Simulation summary

Q: What does DFT-PBEsol give for the rhombohedral RhKF6 (11-20) surface (space group R-3m) (film 7.5 angstroms in thickness)?
A: The net magnetic moment μ is 0.2 μB per atom.

Task: estimate the BEEF-vdW result for a two-dimensional (2D) nanosheet of monoclinic Bi2NiF8 (space group C2/m) (layer number N = 1) (remark: not the ground state).
Answer: net magnetic moment μ 0.2 μB per atom

Q: What does optB88-vdW give for a two-dimensional (2D) nanosheet of rhombohedral CrAg2Br6 (space group R-3) (layer number N = 1) (remark: doubtful: the smearing may have much effect on the result)?
A: The net magnetic moment μ is 0.3 μB per atom.

Q: What does vdW-DF-C09 give for the tetragonal PdCo2Si2 (100) surface (space group P4/mbm) (film 6.6 angstroms in thickness)?
A: The net magnetic moment μ is 0.2 μB per atom.

Q: What does HISS give for the monoclinic CrCuBaTe3 (010) surface (space group P21/m) (film 4.2 angstroms in thickness)?
A: The net magnetic moment μ is 0.5 μB per atom.

Task: estimate the TASK result for the tetragonal Fe4Mo (101) surface (space group I4/mmm) (film 8.4 angstroms in thickness) (remark: doubtful).
Answer: net magnetic moment μ 2.2 μB per atom

Task: estimate the DFT-PBEsol result for tetragonal BiPr2O2 (space group I4/mmm).
Answer: net magnetic moment μ 0.8 μB per atom

Q: What does vdW-DF give for tetragonal Mn3Sr2As2O2 (space group I4/mmm)?
A: The net magnetic moment μ is 0.8 μB per atom.